With DFT (r2SCAN), we obtain for Ti2NbAu in P4/mmm an interband part of Im ε(ω) at a photon energy of 3 eV of 14 and an interband part of Im ε(ω) at a photon energy of 5 eV of 6.8.
With r²SCAN+rVV10, we obtain for monoclinic potassium sodium zirconium sulfide KNaZrS3 in No. 15 an avg. Bader charge (K) of 0.85 e, an avg. Bader charge (Na) of 0.86 e, an avg. Bader charge (Zr) of 2.14 e and an avg. Bader charge (S) of -1.28 e.
Calculations on tetragonal Zr-Ni-Al compound ZrNi5Al4 in No. 123 with DFT (r2SCAN) yield a R at λ = 450 nm of 44 %, a R at λ = 550 nm of 40 %, a R at λ = 633 nm of 45 % and a R at λ = 650 nm of 46 %.
With DFT (r2SCAN), we obtain for tetragonal AgBa2Cl2O2 in No. 139 a mean atomic volume of 21.4 Å³/atom.
With r²SCAN+U, we obtain for monoclinic iron vanadium oxide Fe2V4O13 in No. 14 an energy above hull (E_hull) of 0.0 meV/atom and a calculated density of 3.09 g/cm3. Experiment gives Fe2V4O13 (phase not stated) a density of 3.12 g/cm³ (crystalline phase).
With hybrid DFT (HSE06), we obtain for tetragonal silver zinc manganese selenide AgZn2MnSe4 in No. 121 a computed bandgap Eg for a single spin orientation of 2.91 eV.
With DFT (r2SCAN), we obtain for diopside (CaMgO6Si2) an effective mass mn* for electrons 33° away from the c axis of 0.43 m0, an effective mass of electrons along the crystallographic b axis of 0.47 m0 and an electron mass in a direction 33° away from the perpendicular to the b–c plane of 0.50 m0.
Calculations on tetragonal calcium magnesium zinc germanide Ca2MgZn4Ge3 in No. 115 with DFT (r2SCAN) yield a zinc 3d occupation number per atom of 10, an EF-referenced center of mass of the occupied Zn 3d partial DOS of -7.84 eV, a germanium 4s occupation number per atom of 1.7, an EF-referenced center of mass of the occupied Ge 4s partial DOS of -8.93 eV, a germanium 4p occupation number per atom of 4.2 and an EF-referenced center of mass of the occupied Ge 4p partial DOS of -3.01 eV.
Calculations on orthorhombic Ba-Sr-Zn compound BaSrZn10 in No. 47 with DFT (r2SCAN) yield an intraband plasma frequency of 5.07 eV, a root-mean-square Fermi velocity of 7.24 ×10⁵ m/s, a resistivity–mean free path product (ρλ) of 15.0 ×10⁻¹⁶ Ω m², an ωp,min of 4.15 eV, a highest plasma frequency ωp in any direction of 6.17 eV and a resistivity–mean free path product along the best axis of 10.7 ×10⁻¹⁶ Ω m².
Calculations on K3Bi2MnSe6 in C2/m with r²SCAN+rVV10 yield a magnetic moment of 0.33 μ_B/atom.
Calculations on monoclinic Br4Fr2O2Pu in No. 14 with r²SCAN+U yield an avg. Bader charge (Fr) of 0.89 e, an avg. Bader charge (Pu) of 2.50 e, an avg. Bader charge (O) of -0.80 e and an avg. Bader charge (Br) of -0.67 e.
With DFT (r2SCAN), we obtain for rhombohedral O8S2Ti in No. 146 a ⟨V_Bader⟩(Ti) of 6.9 Å3, a ⟨V_Bader⟩(S) of 3.6 Å3 and a ⟨V_Bader⟩(O) of 15.6 Å3.
Calculations on monoclinic potassium protactinium vanadium selenide K3PaV2Se6 in No. 12 with r²SCAN+rVV10 shifted to the HSE06 gap yield a computed absorption edge offset above Eg of 0.02 eV, an optical absorption edge at 10 μm⁻¹ (direct transitions only) of 2.60 eV, an α at 589 nm (direct transitions only) of 0.00 per μm and a maximum theoretical PV efficiency for a 0.5-micrometer-thick absorber (direct absorption only) of 16.1 %.
With DFT (r2SCAN), we obtain for tetragonal nickel silicide Ni8Si in No. 139 (remark: metallic, and in good metals electrons carry most of the heat) a Pugh's ratio B/G of 2.26, a speed of longitudinal sound waves of 6.37 km/s, a shear sound velocity of 3.36 km/s, an average sound velocity of 3.75 km/s, a Debye temperature (ΘD) of 511 K and an amorphous limit of the lattice thermal conductivity of 1.5 W/mK.
With r²SCAN+U, we obtain for triclinic Cr5O24P6Zn2 in No. 2 a largest magnetic moment from the spin density integrated over an atomic sphere of 3.12 μ_B.
Calculations on HfZr2Ni2Pd2As4 in Pm with DFT (r2SCAN) yield a ρλ product along the least favorable axis of 222 ×10⁻¹⁶ Ω m².